DFT results

Task: estimate the N12 result for Cd3SbBr3 (Pm-3m) (-3.6% equibiaxial strain in (111)).
Answer: volume 27.3 Å³ per atom

Task: estimate the DFT (r2SCAN) result for Ni6SiGe (R-3m).
Answer: lattice constant a 4.951 Å, lattice constant c 24.24 Å, density 8.766 g/cm³, mean distance to the nearest neighbour 2.448 Å, shortest distance from Ni to its first shell of neighbours 2.440 Å and longest distance from Ni to its first shell of neighbours 2.515 Å

Task: estimate the PBEsol+D3 result for C3BrN (P2_1/m) (external pressure of 8 GPa).
Answer: mean electron mass 0.64 electron masses

Q: What does DFT (PBEsol) give for Pd4AgAu2 (C2/c)?
A: The computed band gap is 0.00 eV.

Task: estimate the DFT (PBEsol) result for FeNi2Co2Pt4 (Cm).
Answer: net moment 1.03 μB per atom

Task: estimate the OFR2 result for LuFeNO (P4/mmm).
Answer: energy of formation -1.55 eV per atom

Q: What does DFT (PBEsol) give for LaCoInGaBi (P-1) (atomic ordering with Pmmm symmetry)?
A: The volume is 23.3 Å³ per atom.

Q: What does DFT (r2SCAN) give for Li2PbSnS2Se2 (P-42m) (P2 ordered phase, 67% dissimilar pairs)?
A: The volume is 24.0 Å³ per atom.

Task: estimate the hybrid DFT (HSE06) result for BaSrCdLaTe4 (P2/m).
Answer: elastic Debye temperature 171.4 K

Q: What does DFT (r2SCAN) give for gallium(II) sulfide (R-3m) (+1.2% strain applied along the [11-20] axis)?
A: The hole mass (harmonic mean over directions) is 0.495 m_e.

Q: What does PET-OMat-S (machine-learned potential) give for Co4SnGe (Pmc2_1)?
A: The lowest optical phonon at the zone centre (negative if imaginary) is 82.33 cm⁻¹.

Task: estimate the MACE-MPA-0 (machine-learned potential) result for Mn2Pt3 (I4/mmm) (remark: not the ground state).
Answer: energy of formation -0.35 eV per atom